First-principles data

* rhombohedral ScInS2 (R-3m, no. 166), -1.5% biaxial strain in the (0001) plane, other dimensions held: LDA computed E_gap 0.26 eV
* trigonal Hf3TiC2Ge2 (P3m1, no. 156): PBEsol (remark: doubtful) N(E) within ~0.2 eV of E_F 0.346 states/eV per atom
* Rh3AuAl4 (P4/mmm): r²SCAN computed E_gap 0.00 eV
* Co2NiGe2 (R3m), at 12 GPa: WC N(E) within ~0.2 eV of E_F 0.471 states/eV per atom
* rhombohedral NaAgF6 (R-3, no. 148), +2% uniaxial strain along [1-100], other dimensions held: r²SCAN ΔE vs. the undeformed cell 0.445 meV/atom, uniaxial stress σ (positive in tension) 0.500 GPa
* orthorhombic Cu2GeSe3, +0.5% biaxial strain in the (001) plane: PET-MAD-S 1.6 (machine-learned potential) lowest Γ-point phonon frequency excluding acoustic modes (imaginary reported as negative) 55.12 cm-1
* trigonal Mg4STe3 (P3m1, no. 156): PBEsol+U computed lowest direct bandgap 1.796 eV
* tetragonal CuAgZnGeS4 (I-4, no. 82), +2.25% shear strain between [110] and [001]: PBEsol ΔE vs. the undeformed cell 1.178 meV/atom, shear stress τ 0.861 GPa
* tetragonal AlBAs2 (P-4m2, no. 115), +1% biaxial strain in the (001) plane: r²SCAN lattice parameter a 3.696 angstrom, cell parameter along the c axis 5.383 angstrom, density 4.237 g/cc, mean distance to the closest neighbouring atom 2.234 angstrom, shortest bond length from B to its first coordination sphere 2.177 angstrom, largest B–ligand distance in the first coordination shell 2.177 angstrom
* rhombohedral ScAgSe2 (R3m, no. 160), -1.5% uniaxial strain along [0001]: N12-SX computed E_gap 1.70 eV
* AgCuAl4 (P4/mmm): r2SCAN+D3(BJ) ΔE_f -0.08 eV/atom
* NaBe4As3 (R-3m): PBEsol (remark: without LO-TO splitting) ω_max(Γ) 618 cm-1
* orthorhombic Ti6HfNb2In3 (Cmmm, no. 65): TASK N(E) within ~0.4 eV of E_F 0.969 states/eV per atom
* rhombohedral Sr2CuZn (R3m, no. 160), +3.6% uniaxial strain along [11-20]: HSE06 atomic volume 34.3 Å³ per atom
* rhombohedral InGa4Sb3As2 (R3m, no. 160): PBEsol (remark: without LO-TO splitting) ω_max(Γ) 245 cm-1
* Mg2Zn2S3Te (P3m1): MACE-MPA-0 (machine-learned potential) lowest Γ-point phonon frequency excluding acoustic modes (imaginary reported as negative) 30.09 cm-1
* orthorhombic B3NP2 (Imm2, no. 44): MACE-MPA-0 (machine-learned potential) isotropic shear modulus μ (Hill approximation) 99.67 GPa, isotropic Young's modulus in the Voigt–Reuss–Hill (VRH) scheme 252.8 GPa, Poisson's ratio from the Hill-averaged bulk and shear moduli 0.268, estimated Vickers hardness (empirical correlation) 15.05 GPa, polycrystalline longitudinal sound velocity 10.28 km s⁻¹, shear sound speed (polycrystalline) 5.787 km s⁻¹
* tetragonal Ti4Ni4In2BiSb (I-4, no. 82), -1.5% biaxial strain in the (001) plane, other dimensions held: r²SCAN ΔE vs. the undeformed cell 7.919 meV/atom, mean in-plane stress (negative in compression) -5.030 GPa
* orthorhombic ScTi2B4 (Immm, no. 71): PBEsol N(E) within ~0.2 eV of E_F 0.463 states/eV per atom
* rhombohedral CaGa2TiO6 (R3, no. 146): HSE12 computed lowest direct bandgap 5.555 eV
* tetragonal Rh (I4/mmm, no. 139): TPSS N(E) within ~0.2 eV of E_F 1.479 states/eV per atom, average v_F 5.295 10⁵ m/s
* tetragonal Li2BaTiO4 (I-42m, no. 121), +1.5% uniaxial strain along [001]: HSE06+BSE lowest direct exciton binding energy 1.584 eV, E_opt (first bright exciton) 4.903 eV, index of refraction at 589 nm (excitons included) 2.019
* BaTiO3 (Amm2), +3% shear strain between [010] and [001]: RS-DDH computed E_gap 3.82 eV; vs lab value: unstrained BaTiO3 (tetragonal, P4mm): band gap = 3.3 eV
* Cs2KCuF6 (Fm-3m), -0.8% biaxial strain in the (111) plane: r²SCAN net spin moment 0.20 μB/atom
* Pb2HfTiO6 (Imm2), at 4 GPa: HISS+SOC atomic volume 13.5 Å³ per atom
* trigonal KLiCdSe2 (P3m1, no. 156): HSE06 computed lowest direct bandgap 2.067 eV
* AuAgF6 (P312): LDA effective mass of electrons 1.01 m_0
* trigonal TiMoN (P31m, no. 157): PBEsol (remark: without LO-TO splitting) ω_max(Γ) 643 cm-1
* trigonal NaCaLaBr6 (P3, no. 143): PBEsol atomic volume 27.1 Å³ per atom
* orthorhombic B4P3N (Imm2, no. 44), +3% biaxial strain in the (010) plane: rVV10 lowest Γ-point phonon frequency excluding acoustic modes (imaginary reported as negative) 95.65 cm-1
* tetragonal Sr3Sc2O5S (P4/mmm, no. 123): r2SCAN+D3(BJ)-ATM (remark: without LO-TO splitting) ω_max(Γ) 748 cm-1
* orthorhombic HgCu2Bi (Pmmn, no. 59): N12 ΔE_f 0.14 eV/atom